DFT results

crystal & space group & case & functional & remark & result \\
\hline
indium telluride In$_{3}$Te & Pnma, No. 62 & (001) slab, 9.7 Å film & BEEF-vdW & doubtful & density of states within about 0.2 eV of the Fermi level 0.405 states/eV per atom \\
intermetallic Sc$_{3}$Ir$_{2}$Sn & P4/mmm, No. 123 & - & LDA & - & density of states within about 0.2 eV of the Fermi level 0.440 states/eV per atom \\
C1 S3 Sc4 & I4/mmm, No. 139 & (100) slab, 10.1 Å film & HISS & - & density of states within about 0.2 eV of the Fermi level 0.267 states/eV per atom \\
intermetallic ScCuGa$_{2}$ & Cmcm, No. 63 & (001) slab, 9.5 Å film & PBEsol & - & density of states within about 0.2 eV of the Fermi level 0.481 states/eV per atom \\
intermetallic Mg$_{6}$AgAl & I4/mmm, No. 139 & (100) slab, 4.5 Å film & PBEsol & doubtful & density of states within about 0.2 eV of the Fermi level 0.538 states/eV per atom \\
intermetallic RhSn$_{2}$ & I4/mcm, No. 140 & (101) slab, 10.6 Å film & HSE06 & - & density of states within about 0.2 eV of the Fermi level 0.450 states/eV per atom \\
VB3 & R-3m & (11-20) surface, 5.8 Å film & PBEsol & - & density of states within about 0.2 eV of the Fermi level 0.329 states/eV per atom \\
LaZnGa3 & - & (100) film, about 9 Å thick, with Tl for the outermost Ga & AM05 & doubtful & density of states within about 0.2 eV of the Fermi level 0.371 states/eV per atom \\
Nb2VSe4 & C2/m & (010) surface, 6.9 Å film & LDA & not the ground state & density of states within about 0.2 eV of the Fermi level 0.595 states/eV per atom; spin polarisation near the Fermi level 62.12 %; largest spin moment on one atom 2.593 μB \\
C1 Sb2 Ta2 & R$\bar{3}$m, No. 166 & ultrathin sheet, 1 layer & LDA & - & density of states within about 0.2 eV of the Fermi level 0.426 states/eV per atom \\
As1 La4 Te3 & R$\bar{3}$m, No. 166 & (10$\bar{1}$0) slab, 6.4 Å film & HSE06 & - & density of states within about 0.2 eV of the Fermi level 0.515 states/eV per atom \\
Ge2 Ni6 Si1 & P$\bar{6}$2m, No. 189 & (10$\bar{1}$0) slab, 22.2 Å film & LDA & - & density of states within about 0.2 eV of the Fermi level 0.440 states/eV per atom \\
intermetallic Ti$_{2}$TaMo$_{6}$ & C2/m, No. 12 & (010) slab, 6.6 Å film & r2SCAN & - & density of states within about 0.2 eV of the Fermi level 1.083 states/eV per atom \\
intermetallic NbRu$_{5}$ & Cmmm, No. 65 & - & PBEsol & - & density of states within about 0.2 eV of the Fermi level 1.035 states/eV per atom \\
yttrium carbide Y$_{2}$C & - & (10$\bar{1}$1)-oriented film, about 9 Å thick & PBEsol & - & density of states within about 0.2 eV of the Fermi level 1.039 states/eV per atom \\
La5 N1 S4 & I4/mmm, No. 139 & (100) slab, 8.1 Å film & r²SCAN+SOC & doubtful & density of states within about 0.2 eV of the Fermi level 0.478 states/eV per atom \\
vanadium palladium sulfide VPdS$_{2}$ & P$\bar{6}$m2, No. 187 & (11$\bar{2}$0) slab, 9.2 Å film & PBEsol & - & density of states within about 0.2 eV of the Fermi level 0.598 states/eV per atom \\
scandium titanium ruthenium silicide Sc$_{2}$TiRu$_{3}$Si$_{3}$ & Amm2, No. 38 & (010) slab, 5.8 Å film & HSE06 & - & density of states within about 0.2 eV of the Fermi level 0.597 states/eV per atom \\
gold antimonide AuSb & Fm$\bar{3}$m, No. 225 & - & HSE06 & - & density of states within about 0.2 eV of the Fermi level 0.422 states/eV per atom; mean Fermi velocity 14.38 10⁵ m/s \\
Hf4C3 & R-3m & (11-20) surface, 6.5 Å film & LDA & - & density of states within about 0.2 eV of the Fermi level 0.575 states/eV per atom \\
intermetallic TiTaCu & P4/nmm, No. 129 & (100) slab, 6.4 Å film & HSEsol & - & density of states within about 0.2 eV of the Fermi level 0.646 states/eV per atom \\
iron nickel boride Fe$_{2}$NiB & Pnma, No. 62 & (100) slab, 7.9 Å film & r2SCAN & - & density of states within about 0.2 eV of the Fermi level 0.597 states/eV per atom; spin polarisation near the Fermi level -39.23 %; largest spin moment on one atom 2.955 μB \\
PdGa & P213 & (001) surface, 12.2 Å film & r2SCAN & - & density of states within about 0.2 eV of the Fermi level 0.268 states/eV per atom \\
MnCo5 & P4/mmm & (101) surface, 4.7 Å film & r2SCAN & - & density of states within about 0.2 eV of the Fermi level 0.644 states/eV per atom; spin polarisation near the Fermi level -58.64 %; largest spin moment on one atom 3.794 μB \\